First-principles data

Compound  Symmetry  Theory  Remark  Mixing energy relative to Pt3Al4 and Co3Al4 in the R-3m structure [meV atom⁻¹]
CoPt2Al4  P2/m  PET-OMat-S (machine-learned potential)  doubtful  4.033